Within hybrid DFT (HSE06), BaCaAg2As2 (space group P-3m1) (+0.75% uniaxial strain along [11-20]) is found to have a volume per atom of 25 Å^3/atom.
Within SevenNet-0 (machine-learned potential), Ga<sub>5</sub>N<sub>4</sub>P (space group I-4m2, #119) (biaxially strained by +1% in the (001) plane) is found to have a volume per atom of 14 Å^3/atom.
Mn<sub>4</sub>AgC<sub>2</sub>As (space group P-6m2, #187) was studied in DFT (r2SCAN), where its volume per atom equals 12 Å^3/atom.
Ag<sub>4</sub>IrPtNi<sub>2</sub>Al<sub>8</sub> (space group Fmm2, #42) was studied in DFT (r2SCAN), where its volume per atom equals 15 Å^3/atom.
Within DFT-PBEsol, KNaPH (space group P3m1, #156) ([11-20] axis strained uniaxially by +1.5%) is found to have a volume per atom of 22 Å^3/atom.
Within r²SCAN+rVV10, Mn<sub>4</sub>ZrFe<sub>5</sub> (space group P4/mmm, #123) (at 6 gigapascals) is found to have a volume per atom of 12 Å^3/atom.
Within DFT (r2SCAN), CuPbF<sub>6</sub> (space group P3, #143) is found to have a volume per atom of 14 Å^3/atom.
Within DFT-PBEsol, Mg<sub>4</sub>NiPtS<sub>8</sub> (space group C2/m, #12) ([100] axis strained uniaxially by -0.8%) is found to have a volume per atom of 19 Å^3/atom.